Computed values

[r2SCAN+rVV10] H₂S(ads) on the clean (001) surface of tetragonal W₂N isotypic with β-Mo₂N, coverage 0.68 per nm², intact (remark: the clean slab may have lower forms; the surface is metastable, as it has a lower form; at best metastable, as a reacted form is lower in r2SCAN+rVV10; a bond of the surface opens): slab deformation energy = 0.08 eV, energy cost of distorting the adsorbate from its free geometry to its adsorbed geometry = 0.01 eV, adsorbate-surface interaction energy E_int at the adsorbed geometry = -1.26 eV, E_ads,nl (nonlocal dispersion part of the adsorption energy) = -0.24 eV, ΔZPE of adsorption = 0.08 eV, top harmonic vibrational wavenumber of the adsorbate = 2596 cm⁻¹